Calculations on hexagonal LaGeSi [P63/mmc] with PBEsol yield a c-axis resistivity–mean free path product of 12.42 10⁻¹⁶ Ω m².